DFT results

According to r²SCAN, CrTi2SiC4 [P3m1] has a net magnetic moment μ of 0.25 μB per atom. At the GGA-PBEsol level, ScPtCo$_{2}$ intermetallic [P4/mmm] (FM configuration) shows a net magnetic moment μ of 0.65 μB per atom. At the HSE level, hafnium zirconium vanadium selenide (HfZrVSe$_{6}$) [P312] shows a net magnetic moment μ of 0.18 μB per atom. At the BEEF-vdW level, ZrNb2Mn3 [I4/mmm] shows a net magnetic moment μ of 0.03 μB per atom.